Computed values

solid C8H18Br4Si2 (SMILES CC(C)(C)[Si](Br)(Br)[Si](Br)(Br)C(C)(C)C), molecular crystal, SG P-1, 1 f.u./primitive cell / rev-vdW-DF2 (remark: this method missed its lab check on differences between like compounds; melting and decomposition are ignored; a very soft mode may overstate the entropy and pressure; this functional's sublimation energies depend on the pseudopotentials) / log10(p_vap/Pa) at 25 °C: -2.5 / log10(p_vap/Pa) at 75 °C: 0.1 / log10(p_vap/Pa) at 125 °C: 2.1 / log10(p_vap/Pa) at 175 °C: 3.6 / T_sub(P_vap = 1 Torr): 399 K
the reactant complex of the gas-phase reaction HfCp2Cl2 + Si(O)(OSiH3)2 → Hf(OSiCl(OSiH3)2)Cp2Cl, singlet; second reactant: a molecular model of a silanone, which is an Si=O; surface modeled: silica / PBE0-D3(BJ)//ωB97X-D3(BJ) (remark: not checked against measurements) / ΔH_298 with respect to the isolated reactants: -81.5 kJ mol⁻¹
Ru(0001), with a quarter layer of O in hcp hollows (2×2), Cl atom (bonded to 3 Ru of the surface; one of 2 alike) of reacted GaCl3 (split into ClGa (on Ru) and 2 × Cl (on Ru)), coverage 0.99 per nm² / r2SCAN on r2SCAN+rVV10 geometries (remark: other products may be lower) / Q_Bader of Cl (ground state): -0.42 e / Bader atomic charge q(Cl) in the core-hole final state, hole charge counted: 0.01 e / change in adsorbate Bader electron population from the ground state to the core-hole state (overestimates electron transfer): 0.64
the first transition state in the aqueous oxidation of the Si-Si bond of Si(OH)3-SiH3 (a cluster model of silicon) by H2O2 with H3O⁺, 3 further explicit waters, etchant at 1 mol/L, its parts already together, multistep oxidation; at this point: Si-O forms and 2 H transfers / B3LYP-D4/C-PCM / Si–Si_LG distance (LG: leaving group): 2.344 Å / magnitude of the imaginary vibrational frequency: 448 cm⁻¹ / Si-O distance (forming bond): 1.933 Å / ∠(forming bond, bond to LG): 91 deg
bare RuAl (110) substrate, F atom (bonded to Ti) of intact adsorbed TiF4, surface concentration Γ = 1.00 nm⁻² / r2SCAN on r2SCAN+rVV10 geometries / Q_Bader of F (ground state): -0.64 e / Bader atomic charge q(F) in the core-hole final state, hole charge counted: 0.02 e / change in adsorbate Bader electron population from the ground state to the core-hole state (overestimates electron transfer): 0.62
the third intermediate in the aqueous cleavage of the Ge-O bond of Ge(OH)3-OH by HF with H3O⁺, 3 further explicit waters, etchant at 1 mol/L, its parts already together, associative path; at this point: adduct / ωB97M-V/SMD//B3LYP-D4 / Wiberg bond index of the Ge–O bond to the leaving group: 0.41 / IAO charge on the central Ge atom: 1.79 e / partial charge on the leaving oxygen from intrinsic atomic orbital analysis: -0.69 e / Wiberg bond order (WBO) of the new germanium–fluorine bond: 0.52
Ba-substituted perovskite SrTiO3 (3 Ba on Sr sites per 4 formula units), lowest arrangement found, (001) film clamped to the lattice of SrMoO3, space group Pm, pseudocubic axes a ≤ b, single domain at 0 K and fixed strain / r2SCAN+rVV10 with PBEsol's Born charges and ε∞ (remark: this method missed its lab check; functionals disagree over twofold along one direction; for one orientation of the dopants; the cell is polar, so this may be a frozen ferroelectric's response; omits the quantum motion that keeps real SrTiO3 non-polar) / mean zero-frequency dielectric permittivity ε(0): 83.5 / out-of-plane static κ: 47.5 / static relative permittivity along the a axis: 102 / b-axis static dielectric constant: 102 / static dielectric constant along c: 47.5
gas-phase reaction Al(acac)3 + NH3 → Al(NH2)(acac)2 + Hacac, acac: acetylacetonato / transition-state theory on PBE0-D3(BJ)//ωB97M-V (remark: not checked against measurements; the barrier from the reactants' complex may be much higher) / lg(k′/s⁻¹) at 200 °C and 100 Pa coreactant partial pressure, pseudo-first-order: -11.6 / lg(k′/s⁻¹) at 300 °C and 100 Pa coreactant partial pressure, pseudo-first-order: -9.1 / lg(k′/s⁻¹) at 400 °C and 100 Pa coreactant partial pressure, pseudo-first-order: -7.4
amorphous In-Ga-Zn-O (In:Ga:Zn = 5:1:3), O atom (neighbours In at 2.07 Å (which has 5 O), In at 2.09 Å (6 O), In at 2.20 Å (6 O); 3.6 Å from the defect) at an O vacancy (charge 0; the missing O was bonded to 2 In, 1 Ga and 1 Zn; nearest metals In at 1.6 Å, In at 2.0 Å, Zn at 2.5 Å, Ga at 2.8 Å and Zn at 3.6 Å) / HSE06 ΔSCF on r2SCAN geometries (remark: not checked against measurements; a learned potential made the glass) / ΔEB(O 1s) with respect to the pristine-film O average: -0.39 eV
Ni (space group Fm-3m, no. 225), Mg solute substituting for Ni at the edge dislocation with Burgers vector 1/2⟨110⟩, b = 1/2⟨110⟩, line direction ⟨112⟩, slip plane (111), defect spacing of 8.7 Å along the line / RPBE / distance between Mg and its closest neighboring atom at the core: 2.5 Å / net charge of Mg at the dislocation core from Löwdin population analysis: 1.03 e / Hirshfeld magnetic moment of Mg at the dislocation core: 0.05 μB / distance r from the core center, most stable site: 2.9 Å / excess Voronoi cell volume at its preferred segregation site in the solute-free core: 6.3 %
hydroxylated m-ZrO2(-111) with 4.5 bridging OH/nm², reaction HfCp2Cl2 → Hf(C5H5)2Cl* + Cl* (HfCp2Cl2 = dichlorobis(cyclopentadienyl)hafnium), 1.33 nm² supercell / r2SCAN+rVV10 (remark: this method missed its lab check on barriers; includes a rearrangement of the surface) / ΔE‡ (from the adsorbed state): 0.10 eV
gaseous CuF(dmap), name: (1-dimethylamino-2-propoxo)fluorocopper / binary-encounter-Bethe (BEB) theory on Hartree-Fock orbitals with an ωB97M-V threshold (remark: not checked against measurements; Hartree-Fock's electronic state may differ from DFT's) / electron-impact total ionization cross section (TICS) at 10 eV: 0.134 Å² / electron-impact total ionization cross section (TICS) at 12 eV: 0.424 Å² / electron-impact total ionization cross section (TICS) at 15 eV: 1.36 Å² / electron-impact total ionization cross section (TICS) at 20 eV: 4.68 Å² / electron-impact total ionization cross section (TICS) at 30 eV: 10.5 Å² / electron-impact total ionization cross section (TICS) at 50 eV: 16.3 Å²
layered hexagonal phase of Al0.75Sc0.25N with a lanthanum cation fraction of 8.33%, constrained to stay flat, film constrained in plane to the (0001) net of the wurtzite phase, equibiaxial strain +2%, alloy modeled by one Al32Sc12La4N48 SQS / HSE06 on r2SCAN+rVV10 geometries (remark: not checked against measurements) / energy above the wurtzite film: 222.9 meV per formula unit
the gas-phase dissociative ionization e⁻ + BMe2Cl → BMe2⁺ + Cl + 2 e⁻ / ωB97M-V//ωB97X-D3(BJ) (remark: not checked against measurements) / thermodynamic threshold energy at 0 K: 11.29 eV
4H-SiC (space group P6_3mc, no. 186), phosphorus-for-carbon substitution paired with a vacant silicon site (PC–VSi), on the hexagonal site of Si and the quasi-cubic site of C, magnetic moment 0 μB at charge -1 and 1 μB at charge -2, metastable configuration at charge -2 / DD-r2SCAN (remark: the same atoms are lower as another defect) / (-/2-) double acceptor level above the valence band: 2.64 eV / (-/2-) double acceptor level below the conduction band: 0.86 eV
N on O's site in amorphous In-Ga-Zn oxide (In:Ga:Zn = 1:2:1), at an O site originally bonded to Ga at 1.84 Å, Zn at 1.88 Å, Ga at 1.88 Å / HSE06 (remark: a learned potential made the glass; not checked against measurements, and a related check on crystals missed; a single hole may be bound too weakly; one site in one model; may include the glass's own relaxation) / (+/0) donor level below the conduction band: 0.21 eV / (0/-) acceptor level below the conduction band: 0.83 eV / (+/0) donor level above the valence band: 2.66 eV / (0/-) acceptor level above the valence band: 2.04 eV
HfO2/SiO2 on Si(001) (model 2), Si atom (bonded to 1 O at 1.67 Å and 3 Si at 2.36 to 2.42 Å; 0.5 Å into the Si from the Si/SiO2 interface at the channel's lower face) in a stack / HSE06 ΔSCF (remark: atoms' shifts narrowly missed their lab check; one small model of the interface; the frozen core made Si's shifts 12% too large in test molecules) / Si 2p core-level shift with respect to the mean binding energy in the silicon interior: 1.07 eV
HfCp2Me2 adsorbed on TiN(111), with a full layer of O in the places of the next N, intact molecule, surface coverage 1.08 nm^-2 / rev-vdW-DF2 (remark: an idealized termination; a bond of the surface opens) / shortest C_ads–Ti_surf bond distance: 2.23 Å
polar orthorhombic (Pca21) Hf0.5Zr0.5O2 with N on 3.12% of the anion sites and compensating vacancies on 1.56% of the O sites, fully relaxed, one Hf16Zr16O61N2 SQS, uniform shift-across (SA) switching path through Pbcm, O passing through the cation planes / r2SCAN (remark: not checked against measurements) / energy barrier for polarization reversal: 174.2 meV per formula unit / energy of the switched state referenced to the as-built state, dopants staying on the same sites: 17.5 meV per formula unit / spontaneous polarisation along c, taken as half the switched charge: 68.2 μC/cm²
tetragonal (P42/nmc) Hf0.5Zr0.5O2 with Ti on 6.25% of the cation sites, clamped to the polar phase's (111) plane at -1% biaxial strain, in its own lowest orientation, one quasi-random Hf15Zr15Ti2O64 cell / r2SCAN+rVV10 (remark: the tetragonal cell is distorted, and is tetragonal only on average) / mean Z* of Ti: 5.08 e / mean Z* of Hf: 5.28 e / mean Z* of Zr: 5.34 e / mean Z* of O: -2.65 e
the gas-phase reaction Cr(CO)5(N2) → Cr(CO)5 + N2 / a collision-limit estimate on ωB97M(2)//PBE0-D3(BJ) (remark: not checked against measurements) / log₁₀ of the upper-bound high-pressure-limit rate coefficient in s⁻¹ at 200 °C: 6.7 / log₁₀ of the upper-bound high-pressure-limit rate coefficient in s⁻¹ at 300 °C: 8.6 / log₁₀ of the upper-bound high-pressure-limit rate coefficient in s⁻¹ at 400 °C: 9.9
isolated neutral Sc–Sn atom pair, lowest state found, E(AB) − E(A) − E(B) / scalar-relativistic CCSD(T) (remark: not checked against measurements) / interatomic potential at 0.3 Å: 7038.5 eV / interatomic potential at 0.35 Å: 4743.4 eV / interatomic potential at 0.4 Å: 3328.8 eV / interatomic potential at 0.45 Å: 2414.7 eV / interatomic potential at 0.5 Å: 1803.8 eV / interatomic potential at 0.6 Å: 1031.5 eV
monoclinic P21/c ZrO2 with uncompensated V_O on 4.69% of the O sites, relaxed lattice, Zr32O61 simulation cell / r2SCAN+rVV10 (remark: not checked against measurements) / shortest edge length of the pseudo-cubic unit cell: 5.119 Å / pseudocubic lattice parameter bpc, with apc ≤ bpc ≤ cpc: 5.237 Å / longest pseudocubic lattice parameter: 5.261 Å
aqueous-phase reaction between H2O2 and GeHF3 forming H2O and GeF3(OH), undissociated species, c = 1 mol/L, pure H2O as implicit solvent only / LC-ωPBE-D3(BJ)/SMD//B3LYP-D4 (remark: checked against only a few measurements) / free energy of reaction ΔGr (T = 25 °C): -351.0 kJ mol⁻¹